First-principles data

PBEsol ΔSCF on r2SCAN+rVV10 geometries run on AlN(0001) with 3/4 ML of F (1 ML = one per top-layer Al atom), surface Al atom (bonded to 3 N, and to Cl of the adsorbate; 1.7 Å below the adsorbate-free surface's top heavy atom; one of 2 alike) beside intact adsorbed TiCl4, 1.00 nm⁻² coverage (remark: its lab check passed, but had no case like this; the slab has an unscreened polarization field; the slab's own field lowers the top's lines by roughly 0.55 eV against the substrate's; a bond of the surface opens) finished: Al 2p3/2 BE shift from the substrate signal = 0.23 eV
PBEsol ΔSCF on r2SCAN+rVV10 geometries run on bare a-Al2O3, surface Al atom (bonded to 5 O; 2.4 Å below the adsorbate-free surface's top heavy atom) beside intact adsorbed AlCl3, 0.90 nm⁻² coverage (remark: its lab check passed, but had no case like this; one small patch, and a learned potential made the glass; partly dissociated, with a bond stretched by over 18%; a bond of the surface opens) finished: Al 2p3/2 BE shift from the substrate signal = 0.44 eV